Calculated properties

Crystal & Symmetry & System & Functional & Remark & Result & measured \\
\hline
FeCo & Amm2 & - & r²SCAN & doubtful: it relaxed to a cell whose proportions differ from the given one's by over 8% & D(E) averaged from about 0.4 eV below to about 0.4 eV above E_F 0.803 states/eV per atom; spin polarisation near the Fermi level -67.23 %; largest normal-mode wavenumber at the simulation cell's Brillouin-zone center 305.3 1/cm; largest single-site spin moment (m_max) 2.931 μ_B; mixing enthalpy (reference states: Co and Fe, both in space group P63/mmc) -285.5 meV per atom & FeCo (ordered CsCl type, Pm-3m): ordered moment 3.05 μB (for Fe, approximate) \\
Ba₃Sr₃Zn₂ & Immm & - & AM05 & - & D(E) averaged from about 0.4 eV below to about 0.4 eV above E_F 1.120 states/eV per atom & - \\
YCd & R3̄m & - & WC & - & D(E) averaged from about 0.4 eV below to about 0.4 eV above E_F 0.952 states/eV per atom & - \\
SrMgPtSi₂ & F222 & - & GGA-PBEsol & - & D(E) averaged from about 0.4 eV below to about 0.4 eV above E_F 0.353 states/eV per atom; largest normal-mode wavenumber at the simulation cell's Brillouin-zone center 404.3 1/cm & - \\
HfTiNi2W2 & Imm2 & - & HSE12s & - & D(E) averaged from about 0.4 eV below to about 0.4 eV above E_F 0.713 states/eV per atom; arithmetic mean of the Voigt and Reuss shear moduli 71.40 GPa; VRH-averaged elastic modulus E 191.8 GPa; largest normal-mode wavenumber at the simulation cell's Brillouin-zone center 300.1 1/cm; Poisson's ratio ν_H in the Hill approximation 0.343; longitudinal wave speed c_L in a polycrystal 4.817 km/s & - \\
HfZrSn₂Se₈ & P1̄ & - & LDA & - & D(E) averaged from about 0.4 eV below to about 0.4 eV above E_F 0.322 states/eV per atom & - \\
Lu₆N₃S₂O & C2/m & - & LDA & - & D(E) averaged from about 0.4 eV below to about 0.4 eV above E_F 0.253 states/eV per atom & - \\
1T-VSe₂ & - & - & BEEF-vdW & - & D(E) averaged from about 0.4 eV below to about 0.4 eV above E_F 0.702 states/eV per atom; spin polarisation near the Fermi level 37.34 %; largest single-site spin moment (m_max) 0.941 μ_B & - \\
NbTaGe & Fmmm & - & GGA-PBEsol & - & D(E) averaged from about 0.4 eV below to about 0.4 eV above E_F 0.554 states/eV per atom; largest normal-mode wavenumber at the simulation cell's Brillouin-zone center 276.7 1/cm & - \\
GeAs₂ & Pa3̄ & lattice fixed to that of SiAs₂ & LDA & - & D(E) averaged from about 0.4 eV below to about 0.4 eV above E_F 0.271 states/eV per atom & - \\
L10 MnPd & - & -0.5% isotropic strain within the (001) plane & LDA & - & D(E) averaged from about 0.4 eV below to about 0.4 eV above E_F 0.527 states/eV per atom; largest single-site spin moment (m_max) 3.580 μ_B & unstrained MnPd (CuAuI type, P4/mmm): ordered moment 4.4 μB (for Mn, 298 K, neutron diffraction) \\
LaLuScAu3 & I4/mmm & - & HISS & - & D(E) averaged from about 0.4 eV below to about 0.4 eV above E_F 0.552 states/eV per atom & - \\